PBEsol ΔSCF on r2SCAN+rVV10 geometries predicts that an N atom (in C8H20N2OTa; bonded to 2 C and Ta) of the adsorbed product of the step O-Ta(NtBu)(NEt2)2* + H2O → O-Ta(NtBu)(NEt2)(OH)* + HNEt2 (earlier: Ta(NtBu)(NEt2)3 binds at O-H and loses NEt2 as HNEt2) on amorphous Ta2O5 with 4.7 OH per nm² (coverage 0.79 per nm²) (remark: not checked against measurements; one small patch, and a learned potential made the glass; the surface is metastable, as it has a lower form; the product may have lower forms) has a N 1s XPS binding-energy shift relative to the N with 2 C neighbours and one Ta neighbour in gas-phase Ta(NtBu)(NEt2)3 of 0.05 eV. HSE06 ΔSCF gives an N atom (bonded to 3 Si at 1.65 to 1.71 Å; 4.6 Å from the defect's centre; 3.7 Å into the amorphous Si3N4 from the interface at the N face (000-1) of Al0.25Ga0.75N) at an N vacancy (charge -1; 0.8 Å into the Al0.25Ga0.75N from the interface at the N face (000-1) of Al0.25Ga0.75N) in a stack of Si₃N₄ on polar Al₀.₂₅Ga₀.₇₅N surfaces (remark: atoms' shifts narrowly missed their lab check; one small model of the interface) an EB(N 1s, with defect) − EB(N 1s, same atom without defect) of -0.36 eV. r2SCAN ΔSCF on r2SCAN+rVV10 geometries gives an N atom (bonded to 2 C and Si) of intact adsorbed SiH(NMe2)3 on clean β-Si₃N₄(0001) slab (coverage 0.67 × 10¹⁴ cm⁻²) (remark: not checked against measurements; the surface is metastable, as it has a lower form; at best metastable, as a reacted form is lower) a N 1s XPS chemical shift vs. gas-phase SiH[N(CH3)2]3 (N bonded to 2 C and Si) of 1.04 eV, an initial-state N 1s binding-energy shift vs. N bound to 2 C and Si in gas-phase tris(dimethylamino)silane (TDMAS) of 2.01 eV and a core-hole screening contribution to the nitrogen 1s shift relative to N bonded to 2 C and Si in gaseous SiH(NMe2)3 of -0.97 eV. r2SCAN ΔSCF on r2SCAN+rVV10 geometries predicts that an N atom (bonded to 2 C and Zr, and to Ti of the surface; one of 3 alike) of intact adsorbed ZrCp(NMe2)3 on bare, unpassivated (001) surface of the C54 polymorph of TiSi₂ (coverage 0.64 × 10¹⁴ cm⁻²) (remark: not checked against measurements; the thin slab distorts; the surface is metastable, as it has a lower form; at best metastable, as a reacted form is lower) has a core-level N 1s binding-energy shift (relative to N bonded to 2 C and Zr in gaseous ZrCp(NMe2)3, a mean over 3 such atoms, after adding the adsorbate-free surface's work function) of -0.23 eV, an initial-state part of the N 1s shift (relative to N bonded to 2 C and Zr in gaseous ZrCp(NMe2)3, a mean over 3 such atoms, after adding the adsorbate-free surface's work function) of 1.75 eV and a final-state (screening) part of the N 1s shift (relative to N bonded to 2 C and Zr in gaseous ZrCp(NMe2)3, a mean over 3 such atoms, after adding the adsorbate-free surface's work function) of -1.98 eV. PBEsol ΔSCF on r2SCAN+rVV10 geometries gives an N atom (bonded to 2 C and Hf, and to Si of the surface) of intact adsorbed HfCp(NMe2)3 on amorphous SiO₂ with 4.1 F atoms/nm² (coverage 0.69 × 10¹⁴ cm⁻²) (remark: not checked against measurements; one small patch, and a learned potential made the glass; the surface is metastable, as it has a lower form) a N 1s CLS referenced to N bonded to 2 C and Hf in free CpHf(NMe2)3, average of 3 like atoms of 2.01 eV. PBEsol ΔSCF on HSE06 geometries gives an N atom (bonded to 1 H at 1.01 Å and 2 Si at 1.71 to 1.75 Å; 5.1 Å from the defect's centre; 2.9 Å into the amorphous Si3N4 from the other interface) at an N vacancy (charge 0; spin moment 1 μB; 5.8 Å into the amorphous Si3N4 from the interface) in a stack of SiO₂/Si₃N₄ interface (remark: atoms' shifts narrowly missed their lab check; one small model of the interface; the mean of any spin-split line; atoms move off their sites; a lower structure may be missing) an EB(N 1s, with defect) − EB(N 1s, same atom without defect) of 0.10 eV. PBEsol ΔSCF on HSE06 geometries gives an N atom (bonded to 3 Si at 1.71 to 1.83 Å; 3.1 Å from the defect's centre; 0.4 Å into the Si from the interface) at an N vacancy with added 2 F (charge +1; 0.2 Å into the Si from the interface) in a stack of Si₃N₄ on (001) silicon (remark: atoms' shifts narrowly missed their lab check; one small model of the interface; includes this model's interface dipole) a ΔBE(N 1s) vs. the interior mean of defect-free amorphous Si₃N₄ of 0.12 eV, a nitrogen 1s chemical shift excluding final-state screening, referred to the average photoemission line inside the amorphous Si₃N₄ film without the defect of 0.89 eV and a N 1s binding energy shift arising from final-state effects, relative to the average line inside the amorphous Si₃N₄ in the absence of the defect of -0.77 eV. RPBE ΔSCF on r2SCAN+rVV10 geometries predicts that an N atom (in a molecule with no bond to the surface; bonded to H, C and N) of intact adsorbed benzotriazole on ruthenium (0001) bearing a complete H adlayer in the fcc positions (coverage 0.99 × 10¹⁴ cm⁻²) (remark: not checked against measurements; a charge-transfer final state, so the main line may lie higher) has a core-level N 1s binding-energy shift (relative to N bonded to H, C and N in gaseous benzotriazole, after adding the adsorbate-free surface's work function) of -1.33 eV. r2SCAN ΔSCF on r2SCAN+rVV10 geometries gives an N atom (bonded to N and O) of intact adsorbed N2O on bare GaN(10-10) surface (coverage 1.01 × 10¹⁴ cm⁻²) (remark: not checked against measurements; less sure, as electrons probably drifted into a level that the hole pulls down) a core-level N 1s binding-energy shift (relative to N bonded to N and O in gaseous N2O) of -7.20 eV and a final-state (screening) part of the N 1s shift (relative to N bonded to N and O in gaseous N2O) of -3.48 eV. HSE06 ΔSCF on r2SCAN+rVV10 geometries gives an N atom (in a molecule with no bond to the surface; bonded to 3 C; accepting an H bond from O) of intact adsorbed NMe3 on Si(100)-(2×1), with one OH and one H on each dimer, and every OH on the same side of the row (coverage 0.85 per nm²) (remark: not checked against measurements; the surface is metastable, as it has a lower form) a core-level N 1s binding-energy shift (relative to N bonded to 3 C in gaseous NMe3) of -0.22 eV. HSE06 ΔSCF on r2SCAN+rVV10 geometries predicts that an N atom (bonded to 2 C and Hf; one of 2 alike) of intact adsorbed HfCp(NMe2)3 on amorphous InGaZnO4 with 6.9 OH per nm² (coverage 0.86 per nm²) (remark: not checked against measurements; one small patch, and a learned potential made the glass; the surface is metastable, as it has a lower form) has a N 1s CLS referenced to N bonded to 2 C and Hf in free CpHf(NMe2)3, average of 3 like atoms of -0.25 eV. r2SCAN ΔSCF on r2SCAN+rVV10 geometries predicts that an N atom (bonded to 2 H and N, and to Ti of the surface; one of 2 alike) of intact adsorbed N2H4 on hydroxyl-covered anatase TiO₂(001) with a terminal OH density of 4.7 × 10¹⁴ cm⁻² (coverage 0.78 × 10¹⁴ cm⁻²) (remark: not checked against measurements; the real surface's full reconstruction is left out) has a chemical shift ΔEb of the nitrogen 1s binding energy relative to nitrogen bonded to 2 hydrogen atoms and to nitrogen in N₂H₄ vapour of 0.66 eV, an initial-state contribution to the N 1s core-level shift relative to N bonded to 2 H and N in gas-phase N₂H₄ of 2.75 eV and a ΔBE_final-state(N 1s) vs. N bonded to 2 H and N in N₂H₄(g) of -2.09 eV. HSE06 ΔSCF on r2SCAN+rVV10 geometries gives an N atom (bonded to O and Co) of intact adsorbed Co(CO)3(NO) on hydroxylated (-111) face of monoclinic-phase HfO₂ bearing 2.3 terminal and 2.3 bridging OH groups per square nanometer (coverage 0.76 × 10¹⁴ cm⁻²) (remark: not checked against measurements; a bond of the surface opens) a binding-energy shift ΔEb of the N 1s photoemission peak, taking N attached to both O and Co in gas-phase Co(CO)₃(NO) as zero of -2.95 eV. HSE06 ΔSCF on r2SCAN+rVV10 geometries gives an N atom (in C2H6NZr; bonded to 2 C and Zr) of the adsorbed product of the step O-H* + (O)2Zr(NMe2)2* → (O)3Zr(NMe2)* + HNMe2 (earlier: Zr(NMe2)4 binds at O-H and loses NMe2 as HNMe2, then the grafted group loses NMe2 as HNMe2 to another O-H) on hydroxylated monoclinic ZrO₂ (-111) facet with 4.5 μ-OH groups per nm² (coverage 0.75 × 10¹⁴ cm⁻²) (remark: not checked against measurements; the product may have lower forms) a N 1s core-level shift relative to N bonded to 2 C and Zr in gas-phase Zr(NMe2)4 of -0.86 eV. r2SCAN ΔSCF predicts that Mg on B's site next to a vacancy of N in BN (F-43m) (charge -2, atom: N with 3 B at 1.49 to 1.51 Å and 1 Mg at 1.90 Å, 1.9 Å from the defect) (remark: such values missed their lab check; the ground state's spin is unsure) has a N 1s core-electron binding energy shift (ΔCEBE) relative to the pristine lattice of -2.69 eV, an initial-state component of the nitrogen 1s XPS chemical shift, referenced to the defect-free host of -2.88 eV and a final-state term of the N 1s CLS (referenced to the defect-free bulk) of 0.19 eV. r2SCAN ΔSCF on r2SCAN+rVV10 geometries gives an N atom (in C8H23HfN4; bonded to 2 C and Hf; N-C 1.45 Å, N-Hf 2.03 Å) of reacted Hf(NMe2)4 (split into C8H23HfN4 (on C) and H (on C)) on bare diamond(100), with symmetric dimers (2×1) (coverage 0.99 per nm²) (remark: not checked against measurements; other products may be lower) a N 1s core-level shift with respect to N bound to 2 C and Hf in gas-phase Hf(NMe2)4 of 0.39 eV, an initial-state contribution to the N 1s core-level shift relative to N bonded to 2 C and Hf in gas-phase Hf(NMe2)4 of 1.47 eV and a final-state contribution to the N 1s binding energy shift relative to N bonded to 2 C and Hf in gas-phase Hf(NMe2)4 of -1.08 eV.